Computed values

Ruddlesden-Popper Ba2SnO4 [I4/mmm], Ba_{Sn}
functional: HSE06 hybrid DFT
(2-/-) thermodynamic transition level above the valence band edge: 2.08 eV
(2-/-) thermodynamic transition level below the conduction band edge: 2.29 eV

monoclinic HfO2, Sn_{Hf}–Sr_{Hf} center
functional: HSE06 hybrid DFT
remark: the host may rearrange around Sn_Hf–Sr_Hf(+1); a lower state of Sn_Hf–Sr_Hf(+1) may be missing; the host may rearrange around Sr_Hf(+2)
binding energy Eb (Fermi level at the host's own trapped hole's level, positive = bound): -0.03 eV

monoclinic ZrO2, Hf_{Zr}–Mg_{Zr} center
functional: HSE06 hybrid DFT
magnetic moment (q = 0): 0 Bohr magnetons
magnetic moment (q = -2): 0 Bohr magnetons

FeRh2S4(100) slab [Fd-3m], terminated by Fe over 2 S, from the bulk band edges
functional: HSE06 hybrid DFT
electron affinity: 4.89 eV